Calculated properties

2H-MoTe2 (P63/mmc) with Ta on 4.17% of the Mo sites (5.4×10²⁰ cm⁻³), bulk layered crystal, periodic array of neutral dopants, at the undoped r2SCAN+rVV10 lattice, site symmetry -6m2; r2SCAN+rVV10 (remark: not checked against measurements); mean radius R_1 of the first coordination shell of Ta 2.763 angstrom; distance of Ta from the ideal lattice position 0.00 angstrom; average nearest-neighbor distance of the replaced atom in the undoped crystal 2.722 angstrom